Crystal; Space group; Functional; Result
Li4Mn3FeB4O12; P1; r²SCAN+U, with HSE06's ε∞; "largest coupling of a longitudinal thickness vibration 0.9 %; largest longitudinal piezoelectric voltage coefficient 62.9 mV m/N; largest harvesting figure e31,f²/ε 4.9 GPa; largest coupling of a shear thickness vibration 3.3 %"
NiCoV4O12; C2; r²SCAN+U, with HSE06's ε∞; "largest coupling of a longitudinal thickness vibration 0.1 %; largest longitudinal piezoelectric voltage coefficient 10.4 mV m/N; largest harvesting figure e31,f²/ε 0.1 GPa; largest coupling of a shear thickness vibration 0.1 %"
wurtzite magnesium sulphide; P63mc; r2SCAN; "largest coupling of a longitudinal thickness vibration 6.9 %; largest longitudinal piezoelectric strain coefficient 12.7 pC/N; largest longitudinal piezoelectric stress coefficient 0.62 C/m²; largest transverse coefficient e31,f of a clamped film 0.56 C/m²; largest longitudinal piezoelectric voltage coefficient 180.2 mV m/N; largest harvesting figure e31,f²/ε 5.0 GPa"
NbCoGe; F-43m; r2SCAN; "largest coupling of a longitudinal thickness vibration 0.4 %; largest longitudinal piezoelectric strain coefficient 2.9 pC/N; largest longitudinal piezoelectric stress coefficient 0.62 C/m²; largest transverse coefficient e31,f of a clamped film 0.61 C/m²; largest longitudinal piezoelectric voltage coefficient 10.2 mV m/N; largest harvesting figure e31,f²/ε 1.3 GPa"
Ni2CoP2O8; P21/c; a symmetry test for piezoelectricity; "largest coupling of a longitudinal thickness vibration 0.0 %; largest longitudinal piezoelectric strain coefficient 0.0 pC/N; size of the longitudinal piezoelectric coefficient d along c 0.0 pC/N; largest longitudinal piezoelectric stress coefficient 0.00 C/m²; largest transverse coefficient e31,f of a clamped film 0.00 C/m²; largest longitudinal piezoelectric voltage coefficient 0.0 mV m/N"
FeMg3O4; Pm-3m; a symmetry test for piezoelectricity; "largest coupling of a longitudinal thickness vibration 0.0 %; largest longitudinal piezoelectric strain coefficient 0.0 pC/N; size of the longitudinal piezoelectric coefficient d along c 0.0 pC/N; largest longitudinal piezoelectric stress coefficient 0.00 C/m²; largest transverse coefficient e31,f of a clamped film 0.00 C/m²; largest longitudinal piezoelectric voltage coefficient 0.0 mV m/N"
Fe7Si4O16; P21/c; a symmetry test for piezoelectricity; "largest coupling of a longitudinal thickness vibration 0.0 %; largest longitudinal piezoelectric strain coefficient 0.0 pC/N; size of the longitudinal piezoelectric coefficient d along c 0.0 pC/N; largest longitudinal piezoelectric stress coefficient 0.00 C/m²; largest transverse coefficient e31,f of a clamped film 0.00 C/m²; largest longitudinal piezoelectric voltage coefficient 0.0 mV m/N"
TiSc2O5; Cmc21; r2SCAN; "largest coupling of a longitudinal thickness vibration 0.0 %; largest longitudinal piezoelectric strain coefficient 0.8 pC/N; largest longitudinal piezoelectric stress coefficient 0.13 C/m²; largest transverse coefficient e31,f of a clamped film 0.22 C/m²; largest longitudinal piezoelectric voltage coefficient 5.5 mV m/N; largest harvesting figure e31,f²/ε 0.3 GPa"
K2TeS2; Cmc21; r²SCAN+rVV10; "largest coupling of a longitudinal thickness vibration 13.4 %; largest longitudinal piezoelectric strain coefficient 20.1 pC/N; largest longitudinal piezoelectric stress coefficient 0.83 C/m²; largest transverse coefficient e31,f of a clamped film 0.39 C/m²; largest longitudinal piezoelectric voltage coefficient 166.8 mV m/N; largest harvesting figure e31,f²/ε 1.5 GPa"
AgAlSiO4; R3c; r2SCAN; "largest coupling of a longitudinal thickness vibration 2.5 %; largest longitudinal piezoelectric strain coefficient 4.4 pC/N; largest longitudinal piezoelectric stress coefficient 0.34 C/m²; largest transverse coefficient e31,f of a clamped film 0.24 C/m²; largest longitudinal piezoelectric voltage coefficient 104.4 mV m/N; largest harvesting figure e31,f²/ε 1.6 GPa"
Bi4La2O9; C2; r2SCAN; "largest coupling of a longitudinal thickness vibration 7.03 %; largest longitudinal piezoelectric strain coefficient 24.0 pC/N; largest longitudinal piezoelectric stress coefficient 1.77 C/m²; largest transverse coefficient e31,f of a clamped film 1.88 C/m²; largest longitudinal piezoelectric voltage coefficient 59.5 mV m/N; largest harvesting figure e31,f²/ε 7.8 GPa"
β-trilithium phosphate; -; r2SCAN; "largest coupling of a longitudinal thickness vibration 5.3 %; largest longitudinal piezoelectric strain coefficient 6.1 pC/N; largest longitudinal piezoelectric stress coefficient 0.64 C/m²; largest transverse coefficient e31,f of a clamped film 0.52 C/m²; largest longitudinal piezoelectric voltage coefficient 107.7 mV m/N; largest harvesting figure e31,f²/ε 5.1 GPa"
ZnNa2GeO4; Pc; r²SCAN+rVV10; "largest coupling of a longitudinal thickness vibration 14.2 %; largest longitudinal piezoelectric strain coefficient 19.8 pC/N; largest longitudinal piezoelectric stress coefficient 1.02 C/m²; largest transverse coefficient e31,f of a clamped film 1.25 C/m²; largest longitudinal piezoelectric voltage coefficient 227.5 mV m/N; largest harvesting figure e31,f²/ε 23.2 GPa"
Y9Al5S21; R3; r2SCAN; "largest coupling of a longitudinal thickness vibration 4.9 %; largest longitudinal piezoelectric strain coefficient 11.2 pC/N; largest longitudinal piezoelectric stress coefficient 0.86 C/m²; largest transverse coefficient e31,f of a clamped film 0.39 C/m²; largest longitudinal piezoelectric voltage coefficient 76.2 mV m/N; largest harvesting figure e31,f²/ε 1.1 GPa"
La4Ba3O9; R3; r2SCAN; "largest coupling of a longitudinal thickness vibration 1.9 %; largest longitudinal piezoelectric strain coefficient 8.0 pC/N; largest longitudinal piezoelectric stress coefficient 0.97 C/m²; largest transverse coefficient e31,f of a clamped film 0.42 C/m²; largest longitudinal piezoelectric voltage coefficient 25.0 mV m/N; largest harvesting figure e31,f²/ε 0.6 GPa"
Fe4Li8O11; P1; r²SCAN+U+rVV10, with HSE06's ε∞; "largest coupling of a longitudinal thickness vibration 0.9 %; largest longitudinal piezoelectric voltage coefficient 30.3 mV m/N; largest harvesting figure e31,f²/ε 1.1 GPa; largest coupling of a shear thickness vibration 1.6 %"
Y3SbO7; Cmcm; a symmetry test for piezoelectricity; "largest coupling of a longitudinal thickness vibration 0.0 %; largest longitudinal piezoelectric strain coefficient 0.0 pC/N; size of the longitudinal piezoelectric coefficient d along c 0.0 pC/N; largest longitudinal piezoelectric stress coefficient 0.00 C/m²; largest transverse coefficient e31,f of a clamped film 0.00 C/m²; largest longitudinal piezoelectric voltage coefficient 0.0 mV m/N"
wurtsalt ZrZnN2; -; r2SCAN; "largest coupling of a longitudinal thickness vibration 3.7 %; largest longitudinal piezoelectric strain coefficient 12.0 pC/N; largest longitudinal piezoelectric stress coefficient 2.29 C/m²; largest transverse coefficient e31,f of a clamped film 2.73 C/m²; largest longitudinal piezoelectric voltage coefficient 30.1 mV m/N; largest harvesting figure e31,f²/ε 17.7 GPa"
MnCa4Se5; I-4; r²SCAN+rVV10, with HSE06's ε∞; "largest coupling of a longitudinal thickness vibration 3.8 %; largest longitudinal piezoelectric voltage coefficient 260.8 mV m/N; largest harvesting figure e31,f²/ε 2.6 GPa; largest coupling of a shear thickness vibration 14.4 %"
AlIn2N3; P63mc; r2SCAN; "largest coupling of a longitudinal thickness vibration 2.9 %; largest longitudinal piezoelectric strain coefficient 5.0 pC/N; largest longitudinal piezoelectric stress coefficient 0.96 C/m²; largest transverse coefficient e31,f of a clamped film 0.86 C/m²; largest longitudinal piezoelectric voltage coefficient 46.7 mV m/N; largest harvesting figure e31,f²/ε 7.2 GPa"
MnMg3S4; P-43m; r²SCAN, with HSE06's ε∞; "largest coupling of a longitudinal thickness vibration 1.7 %; largest longitudinal piezoelectric voltage coefficient 86.4 mV m/N; largest harvesting figure e31,f²/ε 1.4 GPa; largest coupling of a shear thickness vibration 4.1 %"
lithium zinc germanate; Pc; r2SCAN; "largest coupling of a longitudinal thickness vibration 7.9 %; largest longitudinal piezoelectric strain coefficient 8.6 pC/N; largest longitudinal piezoelectric stress coefficient 0.92 C/m²; largest transverse coefficient e31,f of a clamped film 0.75 C/m²; largest longitudinal piezoelectric voltage coefficient 116.6 mV m/N; largest harvesting figure e31,f²/ε 8.2 GPa"
calcium zirconium oxide; R3c; r2SCAN; "largest coupling of a longitudinal thickness vibration 7.9 %; largest longitudinal piezoelectric strain coefficient 12.0 pC/N; largest longitudinal piezoelectric stress coefficient 1.86 C/m²; largest transverse coefficient e31,f of a clamped film 1.05 C/m²; largest longitudinal piezoelectric voltage coefficient 53.9 mV m/N; largest harvesting figure e31,f²/ε 5.2 GPa"
GaZnPS; R3m; r2SCAN; "largest coupling of a longitudinal thickness vibration 0.0 %; largest longitudinal piezoelectric strain coefficient 0.5 pC/N; largest longitudinal piezoelectric stress coefficient 0.06 C/m²; largest transverse coefficient e31,f of a clamped film 0.04 C/m²; largest longitudinal piezoelectric voltage coefficient 5.1 mV m/N; largest harvesting figure e31,f²/ε 0.0 GPa"
Al2SeS2; I41md; r²SCAN+rVV10; "largest coupling of a longitudinal thickness vibration 0.6 %; largest longitudinal piezoelectric strain coefficient 2.68 pC/N; largest longitudinal piezoelectric stress coefficient 0.15 C/m²; largest transverse coefficient e31,f of a clamped film 0.19 C/m²; largest longitudinal piezoelectric voltage coefficient 49.5 mV m/N; largest harvesting figure e31,f²/ε 0.7 GPa"
Nb2Bi24O41; P222; r2SCAN; "largest coupling of a longitudinal thickness vibration 0.6 %; largest longitudinal piezoelectric strain coefficient 11.3 pC/N; largest longitudinal piezoelectric stress coefficient 0.49 C/m²; largest transverse coefficient e31,f of a clamped film 1.44 C/m²; largest longitudinal piezoelectric voltage coefficient 23.1 mV m/N; largest harvesting figure e31,f²/ε 3.2 GPa"
scandium metaphosphate; Cc; r2SCAN; "largest coupling of a longitudinal thickness vibration 0.1 %; largest longitudinal piezoelectric strain coefficient 0.5 pC/N; largest longitudinal piezoelectric stress coefficient 0.05 C/m²; largest transverse coefficient e31,f of a clamped film 0.06 C/m²; largest longitudinal piezoelectric voltage coefficient 9.6 mV m/N; largest harvesting figure e31,f²/ε 0.1 GPa"
LiV3O6; R3; r²SCAN+U, with HSE06's ε∞; "largest coupling of a longitudinal thickness vibration 3.3 %; largest longitudinal piezoelectric voltage coefficient 24.5 mV m/N; largest harvesting figure e31,f²/ε 8.1 GPa; largest coupling of a shear thickness vibration 5.5 %"
bismuth zinc oxyborate; Pba2; r2SCAN; "largest coupling of a longitudinal thickness vibration 1.6 %; largest longitudinal piezoelectric strain coefficient 4.6 pC/N; largest longitudinal piezoelectric stress coefficient 0.63 C/m²; largest transverse coefficient e31,f of a clamped film 0.43 C/m²; largest longitudinal piezoelectric voltage coefficient 32.6 mV m/N; largest harvesting figure e31,f²/ε 1.5 GPa"